First-principles data

AuNbCSn [P3m1], at 0.5 GPa | PBE (remark: doubtful) | ⟨d⟩ from the Au site to its 3 NNs: 2.105 Å